{"compound": "monoclinic Hf1 O8 Ti1 Zr2", "space_group": "C2/m", "system": "F_O center (next to 1 Hf and 2 Zr), 1 out of 24", "method": "r²SCAN+D3(BJ)-ATM", "total magnetization of the cell [μB]": 1, "largest local magnetic moment (spin contribution) [μB]": 0.697}
{"compound": "(112̄0) hexagonal Au1 La2 Si2 Zn1 surface", "space_group": "P6̄m2", "system": "10.6 Å thin film", "method": "HSE", "electronic DOS in a window of about ±0.2 eV centered on the Fermi energy [states/eV per atom]": 0.478}
{"compound": "monoclinic Hf3 Se6 Te2 Zr1", "space_group": "P2/m", "system": "Hᵢ× center, 24-atom host supercell", "method": "rVV10", "electronic DOS in a window of about ±0.4 eV centered on the Fermi energy [states/eV per atom]": 0.214}
{"compound": "Ca2AuGa", "space_group": "P4/mmm", "method": "r²SCAN", "atomic volume [Å³ per atom]": 24}
{"compound": "HfS2Cl2", "system": "Te substituting for Cl in a sheet, 1 in 12", "method": "HSE", "cell parameter a [Å]": 6.444, "lattice parameter b [Å]": 11.80, "thickness d from the bottommost to the topmost atom [Å]": 3.960, "mean dopant–neighbour distance over the 2 closest atoms [Å]": 2.950, "areal strain based on area per atom [%]": 1.132}
{"compound": "triclinic F2 Mg1 Mn1 O8 P2 V1", "space_group": "P1̄", "system": "Va_O× center (site 4 of 4), 30-atom host supercell", "method": "SOGGA", "total magnetization of the cell [μB]": 12, "largest local magnetic moment (spin contribution) [μB]": 4.118}
{"compound": "Hf3ZrIn4N8", "space_group": "I4mm", "method": "BEEF-vdW", "calculated band gap Eg [eV]": 0.0}
{"compound": "tetragonal Cl1 Cs1 K2 O1", "space_group": "P4/mbm", "method": "MACE-MPA-0+D3(BJ) (machine-learned potential)", "bulk modulus B0 [GPa]": 24}
{"compound": "In6Al2N4AsP3", "space_group": "Cm", "method": "PET-OMat-S (machine-learned potential)", "polycrystalline shear wave velocity [km/s]": 2.125, "Debye temperature ΘD from the average sound velocity [K]": 254.8}
{"compound": "(112̄0) trigonal C1 Cr1 Ga1 Ta1 surface", "space_group": "P3̄m1", "system": "4.5 Å thin film", "method": "r²SCAN+rVV10", "remark": "doubtful: it includes the strain energy of another functional's geometry", "surface formation energy [J/m²]": 2.7}
{"compound": "orthorhombic Ge3 Pb1 Si2", "space_group": "C222₁", "method": "GGA-PBEsol", "atomic volume [Å³ per atom]": 24}
{"compound": "rhombohedral Sb2Se2Te", "space_group": "R-3m", "system": "Lu at the Sb position, 1 in 14", "method": "HSEsol", "calculated widest DOS gap near the Fermi level EF [eV]": 1.003, "calculated E_gap (HOMO-LUMO) [eV]": 1.003}
{"compound": "HfTi4N4", "space_group": "I4/m", "method": "GGA-PBEsol", "remark": "without LO-TO splitting", "maximum zone-center phonon frequency (no LO-TO splitting) [cm-1]": 589}
{"compound": "hexagonal Ca1 P1 Pt1", "space_group": "P6₃/mmc", "method": "GGA-PBEsol", "remark": "without LO-TO splitting", "maximum zone-center phonon frequency (no LO-TO splitting) [cm-1]": 346}
{"compound": "CsVCl6", "space_group": "F-43m", "system": "(110) surface, 17.7 Å film", "method": "GGA-PBEsol", "EA [eV]": 6.2}
{"compound": "tetragonal Au2 Np1 Si2", "space_group": "I4/mmm", "method": "GGA-PBEsol", "net spin moment [μB per atom]": 0.8}
{"compound": "orthorhombic O4 Sc1 V1", "space_group": "Cmcm", "system": "Nb_V center, 1 out of 6", "method": "HSE", "remark": "doubtful", "substitution energy [eV]": -0.5}
{"compound": "cubic Al12 Mn1", "space_group": "Im3̄", "system": "Cr_Mn center, 1 out of 4", "method": "r²SCAN", "cell parameter a [Å]": 7.425, "mean dopant–neighbour distance over the 12 closest atoms [Å]": 2.648, "lattice volume change on a per-atom basis [%]": 0.423}
{"compound": "tetragonal Nb5 W3", "space_group": "P4/mmm", "system": "V_Nb× center (site 1 of 3), 32-atom host supercell", "method": "r²SCAN+SOC", "electronic DOS in a window of about ±0.4 eV centered on the Fermi energy [states/eV per atom]": 0.954}
{"compound": "(100) tetragonal Hf1 Nb2 Si2 Zr1 surface", "space_group": "I4mm", "system": "3.8 Å thin film", "method": "HSE", "workfunction [eV]": 3.7}
{"compound": "(101̄1) rhombohedral Al6 Cu7 surface", "space_group": "R3̄m", "system": "12.4 Å thin film", "method": "SOGGA", "remark": "doubtful: it includes the strain energy of another functional's geometry", "surface formation energy [J/m²]": 1.5}
{"compound": "Fe2Ir5Ni2", "system": "(001) film, about 11 Å thick (on the ordered crystal's own axes), with Cu for the outermost Fe", "method": "r²SCAN", "electronic DOS in a window of about ±0.2 eV centered on the Fermi energy [states/eV per atom]": 1.000, "spin polarization near the Fermi level [%]": -3.38, "largest local magnetic moment (spin contribution) [μB]": 3.056}
{"compound": "cubic Mn2 Si1 W1", "space_group": "Fm3̄m", "method": "PET-OMat-S (machine-learned potential)", "Voigt–Reuss–Hill shear modulus [GPa]": 122.3, "E_VRH [GPa]": 319.2, "elastic tensor component C11 [GPa]": 436.5, "elastic tensor component C12 [GPa]": 190.4, "elastic tensor component C44 [GPa]": 121.9, "ν_VRH": 0.305}
{"compound": "rhombohedral La1 Ni1 Si2", "space_group": "R3̄m", "method": "LDA", "remark": "doubtful: it includes the strain energy of another functional's geometry", "ΔEf [eV per atom]": -0.8}